DFT results

DFT-HSE06 gives BaAg2GeS4 (space group I-42m, No. 121) a calculated lowest direct bandgap of 2.16 eV.

PBE0 gives Ca4HfTi3Si4O20 (space group P-1, No. 2) (remark: without LO-TO splitting) a highest phonon wavenumber at q = 0 (without LO–TO splitting) of 1041 cm^-1.